Q: What does GGA-PBEsol give for Ni<sub>8</sub>Sb in I4/mmm, no. 139?
A: The density of states within about 0.2 eV of the Fermi energy is 1.417 states/eV per atom, the spin polarisation in the vicinity of the Fermi level is -41.65 % and the maximum atom-resolved spin moment is 0.298 Bohr magnetons.

Task: estimate the HSE result for Ca<sub>3</sub>Ga<sub>4</sub>P<sub>8</sub>Sr<sub>3</sub> in C2, no. 5.
Answer: cell volume per atom 23.7 Å³/atom

Q: What does r2SCAN+rVV10 give for Cu replacing Ni in CaNNi in P4<sub>2</sub>/mmc, no. 131 (1 out of 8)?
A: The density of states within about 0.4 eV of the Fermi energy is 0.386 states/eV per atom, the spin polarisation in the vicinity of the Fermi level is -15.32 % and the maximum atom-resolved spin moment is 0.797 Bohr magnetons.

Task: estimate the r²SCAN result for Cl substituting for Se (site 1 of 3) in La6BiSe5 in C2/m (1 in 15).
Answer: substitutional energy 0.91 eV

Task: estimate the r2SCAN+D3(BJ) result for Y replacing Te (3-fold site) in rhombohedral As<sub>2</sub>Te<sub>3</sub> (1 out of 21) (remark: doubtful).
Answer: c-axis length 29.87 angstrom

Q: What does sX-LDA give for the (101) surface of Cd<sub>2</sub>P<sub>2</sub>Ra in I4/mmm, no. 139 (d<sub>slab</sub> = 12.2 Å)?
A: The CBM depth below vacuum is 3.99 eV.

Task: estimate the HSE result for Hf replacing Ta in Rh<sub>6</sub>TaV in P4/mmm, no. 123 (1 out of 4).
Answer: substitutional energy -0.58 eV

Task: estimate the GGA-PBEsol result for Au replacing Ni in AlLa<sub>3</sub>NiS<sub>7</sub> in P6<sub>3</sub>, no. 173 (1 out of 4) (remark: not the ground state).
Answer: net μ<sub>spin</sub> per cell 5 Bohr magnetons and maximum atom-resolved spin moment 1.103 Bohr magnetons

Task: estimate the HSE result for a neutral Al-on-Sc antisite in AlGa<sub>2</sub>N<sub>5</sub>Sc<sub>2</sub> in C2/m, no. 12 (30 atoms/cell).
Answer: average outward displacement of the defect's nearest neighbors -0.087 angstrom and largest displacement of a host atom 0.111 angstrom

Task: estimate the PBEsol+D3 result for Si replacing As in ordered Ba<sub>0.5</sub>Ca<sub>0.5</sub>As in P-6m2, no. 187 (1 out of 16) (remark: doubtful: it includes the strain energy of another functional's geometry).
Answer: substitutional energy 1.91 eV

Q: What does GGA-PBEsol give for the (100) surface of GeLa<sub>2</sub>S<sub>5</sub> in Pbam, no. 55 (d<sub>slab</sub> = 3.9 Å)?
A: The valence band maximum below the vacuum level is 5.94 eV.

Q: What does PBEsol+DMFT give for Fe substituting for Pt in L12 CrPt3 in Pm-3m (1 in 24)?
A: The largest lasting magnetic moment of any d shell in the paramagnetic regime is 3.448 Bohr magnetons and the instantaneous d-shell moment (maximum over sites) is 3.708 Bohr magnetons.

Task: estimate the r²SCAN result for Al substituting for Cd in Cs2CdI4 in P21/m (1 in 4).
Answer: substitutional energy 1.24 eV

Q: What does MACE-MPA-0 (machine-learned potential) give for Br replacing Te (site 1 of 3) in Pd<sub>3</sub>Te<sub>8</sub>V in C2/m, no. 12 (1 out of 24) (remark: not the ground state)?
A: The substitutional energy is -0.34 eV.

Q: What does PET-OMAD-S (machine-learned potential) give for Sb replacing Ge in Ge<sub>3</sub>Ti<sub>5</sub> in P-31m, no. 162 (1 out of 18)?
A: The substitutional energy is 0.67 eV.

Task: estimate the HSE result for the (010) surface of Zr2FeSi2 in C2/m (3.9 Å film).
Answer: theoretical band gap E<sub>g</sub> 0.00 eV